{"compound": "α-cristobalite SiO2(101) surface with a single-silanol density of 4.9 nm⁻²", "system": "reaction O-WF5* + AlHMe2 → O-WHF4* + AlMe2F (ligand swap with a co-reactant; following O-H* + WF6 → O-WF5* + HF; the grafted W is bonded to one O of the surface), A = 1.63 nm² per surface cell", "method": "rev-vdW-DF2//r²SCAN+rVV10", "remark": "not checked against measurements", "activation barrier (from the adsorbed state) [eV]": 0.63, "transition-state energy (relative to the separated reactants) [eV]": -0.58, "reverse barrier (from the adsorbed products) [eV]": 1.04, "overall barrier (largest rise from any state to a later one, desorption included) [eV]": 1.32}
{"compound": "otherwise H-covered Si(001)-2×1", "system": "reaction Cl* + H* → HCl(g) (recombinative desorption) at the two atoms of one dimer (Si-Cl and Si-H), 2.36 nm² cell", "method": "rev-vdW-DF2//r²SCAN+rVV10", "remark": "r2SCAN+rVV10 missed its lab check on barriers; no saddle was found", "activation barrier [eV]": 2.82}